La4RhZn3 (space group P4/mmm)
functional: r²SCAN
density of electronic states at εF: 0.98 per eV per atom

Mn8Ru (space group I4/mmm)
functional: r²SCAN
density of electronic states at εF: 0.52 per eV per atom

Sc3PdS (space group Cmcm)
functional: r²SCAN
density of electronic states at εF: 0.63 per eV per atom

Ga7Sn (space group I4/mmm)
functional: r²SCAN
density of electronic states at εF: 0.37 per eV per atom

GdNi5Si3 (space group Pnma)
functional: r²SCAN
density of electronic states at εF: 0.46 per eV per atom

Li3MnPtO6 (space group C2)
functional: r²SCAN
density of electronic states at εF: 0.14 per eV per atom

PbCeCuSe4 (space group P21/m)
functional: r²SCAN
density of electronic states at εF: 0.48 per eV per atom

Sc4Pt2Ga5 (space group P2/m)
functional: r²SCAN
density of electronic states at εF: 0.49 per eV per atom

Mg2AgAu (space group Fm-3m)
functional: r²SCAN
density of electronic states at εF: 0.26 per eV per atom

Zr6Al7 (space group R-3m)
functional: r²SCAN
density of electronic states at εF: 0.50 per eV per atom

YSc5Al4 (space group P4/mmm)
functional: r²SCAN
density of electronic states at εF: 0.61 per eV per atom

BaNi2N4 (space group Cmmm)
functional: r²SCAN
density of electronic states at εF: 0.19 per eV per atom

MgZn3Sb3 (space group R-3)
functional: r²SCAN
density of electronic states at εF: 0.29 per eV per atom

La3MnIn3Ge2 (space group P-62m)
functional: r²SCAN
density of electronic states at εF: 0.35 per eV per atom

Sc2ZrCu (space group P4/mmm)
functional: r²SCAN
density of electronic states at εF: 0.94 per eV per atom

La2Al3Sn (space group Pmm2)
functional: r²SCAN
density of electronic states at εF: 0.41 per eV per atom

La3Ni4Al7 (space group C2/m)
functional: r²SCAN
density of electronic states at εF: 0.49 per eV per atom

TlAgMnBr6 (space group P312)
functional: r2SCAN+U+rVV10
density of electronic states at εF: 0.095 per eV per atom

Ni6Au2NS (space group R-3m)
functional: r²SCAN
density of electronic states at εF: 0.71 per eV per atom

ZrNiCuGa (space group F-43m)
functional: r²SCAN
density of electronic states at εF: 0.36 per eV per atom

Y2Mn3Al (space group R-3m)
functional: r²SCAN
density of electronic states at εF: 0.77 per eV per atom

CaPdSn4 (space group P21/m)
functional: r²SCAN
density of electronic states at εF: 0.43 per eV per atom

MnCo5 (space group Cmmm)
functional: r²SCAN
density of electronic states at εF: 0.67 per eV per atom

ThNi2 (space group P6/mmm)
functional: r²SCAN
density of electronic states at εF: 1.08 per eV per atom

Sr2Cu3P4 (space group Ibam)
functional: r²SCAN
density of electronic states at εF: 0.24 per eV per atom

Sr3Cr2O6 (space group I4/mmm)
functional: r2SCAN+U
density of electronic states at εF: 0.018 per eV per atom

Ba3PtIn3 (space group C2/m)
functional: r²SCAN
density of electronic states at εF: 0.75 per eV per atom

Sc8CoGa3 (space group P63mc)
functional: r²SCAN
density of electronic states at εF: 0.13 per eV per atom

CaCoGa6 (space group P4/mmm)
functional: r²SCAN
density of electronic states at εF: 0.35 per eV per atom

Gd3Mg2Au3Al (space group Amm2)
functional: r²SCAN
density of electronic states at εF: 0.63 per eV per atom

ErPtSn (space group P-62m)
functional: r²SCAN
density of electronic states at εF: 0.29 per eV per atom

Cu2GaSe2S (space group Cc)
functional: r²SCAN
density of electronic states at εF: 0.48 per eV per atom